Computed values

Calculations on tetragonal Al1 Cu1 Pt2 (space group I4/mmm, no. 139) with HSE yield a density of states within about 0.4 eV of the Fermi energy of 0.198 states/eV per atom.

Calculations on a neutral Ag interstitial in Ba5Ag2Sn (space group Fmmm) (32-atom cell) with GGA-PBEsol yield a density of states within about 0.4 eV of the Fermi energy of 0.911 states/eV per atom.

Calculations on orthorhombic Ba1 Cu2 P4(010) surface (space group Fddd, no. 70) (12.6 Å film) with r2SCAN+SOC yield a density of states within about 0.2 eV of the Fermi energy of 0.108 states/eV per atom.

Calculations on a Sb_P⁰ center in orthorhombic Ga1 In5 P4 Sb2 (space group C222, no. 21) (24-atom cell, from the pure elements) with r²SCAN yield a formation energy of 0.46 eV.